Calculated properties

Calculations on InPd₂Hf₂ (space group P4/mbm, tetragonal) with r2SCAN yield a reflectivity for light of wavelength 450 nm of 52 %, a reflectivity for light of wavelength 550 nm of 52 %, a reflectivity for light of wavelength 633 nm of 53 % and a reflectivity for light of wavelength 650 nm of 54 %.

With r2SCAN, we obtain for ZnNi₆B₃ (space group Cmc2₁, orthorhombic) a reflectivity for light of wavelength 450 nm of 42 %, a reflectivity for light of wavelength 550 nm of 52 %, a reflectivity for light of wavelength 633 nm of 57 % and a reflectivity for light of wavelength 650 nm of 57 %.

With r2SCAN, we obtain for Cu₄La₂Ge₃Si (space group P4̄m2, tetragonal) a reflectivity for light of wavelength 450 nm of 51 %, a reflectivity for light of wavelength 550 nm of 50 %, a reflectivity for light of wavelength 633 nm of 50 % and a reflectivity for light of wavelength 650 nm of 50 %.

With r2SCAN, we obtain for BiGaMg₁₄ (space group P6̄m2, hexagonal) a reflectivity for light of wavelength 450 nm of 86 %, a reflectivity for light of wavelength 550 nm of 85 %, a reflectivity for light of wavelength 633 nm of 85 % and a reflectivity for light of wavelength 650 nm of 85 %.

With r2SCAN, we obtain for Ir5PtAl6 (space group Cmmm) a reflectivity for light of wavelength 450 nm of 43 %, a reflectivity for light of wavelength 550 nm of 47 %, a reflectivity for light of wavelength 633 nm of 52 % and a reflectivity for light of wavelength 650 nm of 53 %.

Calculations on AgSc₃ (space group Immm, orthorhombic) with r2SCAN yield a reflectivity for light of wavelength 450 nm of 45 %, a reflectivity for light of wavelength 550 nm of 52 %, a reflectivity for light of wavelength 633 nm of 51 % and a reflectivity for light of wavelength 650 nm of 50 %.

With r2SCAN, we obtain for TaHf₅Si₄ (space group P4/m, tetragonal) a reflectivity for light of wavelength 450 nm of 44 %, a reflectivity for light of wavelength 550 nm of 48 %, a reflectivity for light of wavelength 633 nm of 50 % and a reflectivity for light of wavelength 650 nm of 51 %.

With r2SCAN, we obtain for InCuZr (space group P6̄2m, hexagonal) a reflectivity for light of wavelength 450 nm of 52 %, a reflectivity for light of wavelength 550 nm of 52 %, a reflectivity for light of wavelength 633 nm of 53 % and a reflectivity for light of wavelength 650 nm of 53 %.

Calculations on TmAu (space group Cmcm) with r2SCAN yield a reflectivity for light of wavelength 450 nm of 58 %, a reflectivity for light of wavelength 550 nm of 61 %, a reflectivity for light of wavelength 633 nm of 65 % and a reflectivity for light of wavelength 650 nm of 65 %.

With r2SCAN, we obtain for Ti5GeSb2 (space group I4/mcm) a reflectivity for light of wavelength 450 nm of 45 %, a reflectivity for light of wavelength 550 nm of 43 %, a reflectivity for light of wavelength 633 nm of 46 % and a reflectivity for light of wavelength 650 nm of 47 %.

Calculations on Y3Mg3Co (space group Fd-3m) with r2SCAN yield a reflectivity for light of wavelength 450 nm of 56 %, a reflectivity for light of wavelength 550 nm of 59 %, a reflectivity for light of wavelength 633 nm of 63 % and a reflectivity for light of wavelength 650 nm of 64 %.

With r2SCAN, we obtain for Au₄CuMg₂La (space group R3̄m, rhombohedral) a reflectivity for light of wavelength 450 nm of 54 %, a reflectivity for light of wavelength 550 nm of 66 %, a reflectivity for light of wavelength 633 nm of 72 % and a reflectivity for light of wavelength 650 nm of 73 %.